Computed values

When gaseous ZrCl3(NC4H8) (name: trichloro(pyrrolidino)zirconium) is calculated with ωB97M-V//ωB97X-D3(BJ), the change in the cation's energy on relaxing from the neutral's geometry is -0.79 eV and the change in the anion's energy on relaxing from the neutral's geometry is -0.55 eV.

When gaseous TaBr2 (name: tantalum dibromide) is calculated with ωB97M-V//ωB97X-D3(BJ) (remark: a ground state's spin is unsure), the change in the cation's energy on relaxing from the neutral's geometry is -0.39 eV and the change in the anion's energy on relaxing from the neutral's geometry is -0.02 eV.

When gaseous YCl2(SMe) (name: dichloro(methanethiolato)yttrium) is calculated with ωB97M-V//ωB97X-D3(BJ), the change in the cation's energy on relaxing from the neutral's geometry is -0.68 eV and the change in the anion's energy on relaxing from the neutral's geometry is -0.14 eV.

When gaseous SnCl2(NH2)2 (name: diamidodichlorotin) is calculated with ωB97M-V//ωB97X-D3(BJ), the change in the cation's energy on relaxing from the neutral's geometry is -1.02 eV and the change in the anion's energy on relaxing from the neutral's geometry is -1.50 eV.

When gaseous MoHCl2 (name: dichlorohydridomolybdenum) is calculated with ωB97M-V//ωB97X-D3(BJ), the change in the cation's energy on relaxing from the neutral's geometry is -0.25 eV and the change in the anion's energy on relaxing from the neutral's geometry is -0.64 eV.

We ran ωB97M-V//ωB97X-D3(BJ) on gaseous SnCl2(OMe2) (name: dichloro(dimethyl ether)tin) and found that its change in the cation's energy on relaxing from the neutral's geometry is -0.53 eV.

When gaseous P(SiH3) (name: (silyl)phosphorus) is calculated with ωB97M-V//ωB97X-D3(BJ), the change in the cation's energy on relaxing from the neutral's geometry (the cation is rearranged) is -1.58 eV and the change in the anion's energy on relaxing from the neutral's geometry is -0.15 eV.

We ran ωB97M-V//ωB97X-D3(BJ) on gaseous PtO2 (name: platinum dioxide) (remark: spin-contaminated) and found that its change in the cation's energy on relaxing from the neutral's geometry is -0.04 eV.

When gaseous BrCN (name: cyanogen bromide) is calculated with ωB97M-V//ωB97X-D3(BJ), the change in the cation's energy on relaxing from the neutral's geometry is -0.11 eV.

We ran ωB97M-V//ωB97X-D3(BJ) on gaseous SiCl3(NHMe) (name: trichloro(methylamino)silane) and found that its change in the cation's energy on relaxing from the neutral's geometry is -0.61 eV.

When gaseous AlF3(SMe2) (name: (dimethyl sulfide)trifluoroaluminium) is calculated with ωB97M-V//ωB97X-D3(BJ), the change in the cation's energy on relaxing from the neutral's geometry (the cation is in loosely held pieces) is -1.42 eV.

When gaseous PF3 (name: phosphorus trifluoride) is calculated with ωB97M-V//ωB97X-D3(BJ), the change in the cation's energy on relaxing from the neutral's geometry is -0.81 eV.